DFT (PBEsol) gives the band of the Si-O stretch of OH bonded to Si (mixed with the bend of OH bonded to Si; motion of the slab's own bonds; the lower in wavenumber of 2 such; 2 modes per cell) at the reacting site before the step B-O-H* + Hf(NMe2)4 → B-O-Hf(NMe2)3* + HNMe2 (earlier: BCl3 binds at O-H and loses Cl as HCl, then H2O replaces the grafted group's Cl with OH, releasing HCl (twice)) on low-cristobalite SiO<sub>2</sub>(101) (single-silanol coverage: 4.9 nm⁻²) (1.6 nm² cell) (remark: such values missed their lab check in r2SCAN+rVV10) an intensity-weighted mean harmonic frequency of 934 cm^-1.